With HSE06, we obtain for Na2TiSnCl8 (P2/m, monoclinic) a calculated energy gap of 0.91 eV.
With HSE06, we obtain for Sr6CdZr(BO3)6 (R-3) a calculated energy gap of 5.92 eV.